First-principles data

| Crystal | Symmetry | Case | Theory | Remark | Result |
|---|---|---|---|---|---|
| TiNbSi<sub>4</sub> | F222, no. 22 | - | GGA-PBEsol | - | average volume per atom 14 Å^3/atom |
| Al4Ga3P5As2 | R3m | Pb substituting for Al (site 4 of 4), 8.33% Pb | GGA-PBEsol | - | length of lattice vector a 3.930 Å; unit-cell parameter c 67.17 Å; average distance from the dopant site to its 4 nearest neighbors 2.674 Å; relative change in volume per atom 1.807 % |
| ordered MoSi<sub>0.5</sub>Ge<sub>0.5</sub>(100) surface | P2<sub>1</sub>, no. 4 | thickness t = 14.8 Å | GGA-PBEsol | - | DOS near E<sub>F</sub> (about ±0.2 eV) 0.700 states/eV per atom |
| fluorite-type CoSi<sub>2</sub>(111) surface | - | thickness t = 18.4 Å | GGA-PBEsol | - | γ<sub>surf</sub> 1.7 J m⁻² |
| In3GaP4 | Cm | (010) surface, 10.2 Å film | PBE+D3 | doubtful: it includes the strain energy of another functional's geometry | γ<sub>surf</sub> 0.8 J m⁻² |
| Ru<sub>3</sub>IrO<sub>8</sub> | P2/m, no. 10 | - | DFT-LDA | - | length of lattice vector a 4.422 Å; b-axis lattice constant 3.094 Å; unit-cell parameter c 8.855 Å; angle between the a and c axes of the conventional cell 90.03 ° |
| Hf2ZrCN2 | Imm2 | neutral Hf vacancy (site 1 of 2), 30-atom cell | GGA-PBEsol | - | DOS near E<sub>F</sub> (about ±0.4 eV) 0.212 states/eV per atom |
| Nb<sub>6</sub>AlSn | Pm-3, no. 200 | - | SCAN | - | DOS near E<sub>F</sub> (about ±0.4 eV) 1.110 states/eV per atom |
| ordered HfSn<sub>0.25</sub>Ge<sub>0.25</sub>Si<sub>0.5</sub>O<sub>4</sub> | P-4m2, no. 115 | - | GGA-PBEsol | - | ΔE<sub>mix</sub> vs. I-4m2 Hf<sub>2</sub>SnSiO<sub>8</sub> and I-4m2 Hf<sub>2</sub>GeSiO<sub>8</sub> 2.742 meV atom⁻¹ |
| Y<sub>2</sub>Pt<sub>2</sub>BiSb | R3m, no. 160 | substitutional Pb on the Sb site, 1 of 4 replaced | AM05 | doubtful: it includes the strain energy of another functional's geometry | substitution energy 1.0 eV |
| ZrSSe | P-3m1 | sheet, 1 layer | rev-vdW-DF2 | - | conduction band minimum below the vacuum level 5.3 eV |
| RuCo<sub>2</sub>(0001) surface | P-3m1, no. 164 | thickness t = 18.3 Å | SevenNet-l3i5 (machine-learned potential) | not the ground state | γ<sub>surf</sub> 3.8 J m⁻² |